{"formula": "TeSePtS6", "sg": "Cm", "xc": "rVV10", "directionally averaged hole effective mass (harmonic mean) [mₑ]": 0.771, "highest Gamma-point phonon wavenumber of the calculated cell [cm⁻¹]": 309.3}
{"formula": "Mg3Nb2O8", "sg": "R-3m", "xc": "r2SCAN meta-GGA", "remark": "doubtful", "directionally averaged hole effective mass (harmonic mean) [mₑ]": 2.450}
{"formula": "FeRuGa6", "sg": "Pmn21", "xc": "DFT-LDA", "directionally averaged hole effective mass (harmonic mean) [mₑ]": 0.758}
{"formula": "MgZn2In2Se6", "sg": "P1", "xc": "PBEsol+D3", "directionally averaged hole effective mass (harmonic mean) [mₑ]": 0.297, "energy of mixing ΔE_mix (reference states: Zn3In2Se6 and Mg3In2Se6, both in space group R3) [meV atom⁻¹]": -1.998}
{"formula": "Ag2AlGaSe2Te2", "sg": "C2", "xc": "r2SCAN meta-GGA", "directionally averaged hole effective mass (harmonic mean) [mₑ]": 0.358}
{"formula": "CaCdOTe", "sg": "P63mc", "xc": "DFT (PBEsol)", "directionally averaged hole effective mass (harmonic mean) [mₑ]": 0.243, "polycrystalline shear modulus in the Voigt-Reuss-Hill approximation [GPa]": 22.84, "E_Hill [GPa]": 59.80, "elastic tensor component C11 [GPa]": 85.90, "elastic tensor component C12 [GPa]": 40.41}
{"formula": "TlIn4I2Br3", "sg": "Imm2", "xc": "HSE06 hybrid DFT", "remark": "doubtful", "directionally averaged hole effective mass (harmonic mean) [mₑ]": 0.327}
{"formula": "CdAsSe3", "sg": "R-3", "xc": "mBEEF", "remark": "doubtful", "directionally averaged hole effective mass (harmonic mean) [mₑ]": 1.034}
{"formula": "KGeO6I", "sg": "P312", "xc": "MS0", "remark": "doubtful", "directionally averaged hole effective mass (harmonic mean) [mₑ]": 4.957}
{"formula": "Rb2NaLiTe2", "sg": "P-4m2", "xc": "mTASK", "remark": "doubtful", "directionally averaged hole effective mass (harmonic mean) [mₑ]": 1.159}
{"formula": "Al4TiSnO10", "sg": "Amm2", "xc": "DFT (PBEsol)", "remark": "doubtful", "directionally averaged hole effective mass (harmonic mean) [mₑ]": 1.351}
{"formula": "Ag2Al2Se3S", "sg": "C2", "xc": "DFT (PBEsol)", "directionally averaged hole effective mass (harmonic mean) [mₑ]": 0.403, "polycrystalline shear modulus in the Voigt-Reuss-Hill approximation [GPa]": 18.06, "E_Hill [GPa]": 48.98, "highest Gamma-point phonon wavenumber of the calculated cell [cm⁻¹]": 411.2, "energy of mixing ΔE_mix (reference states: AgAlSe2 and AgAlS2, both in space group I-42d) [meV atom⁻¹]": 2.688, "polycrystalline transverse sound velocity [km s⁻¹]": 1.933}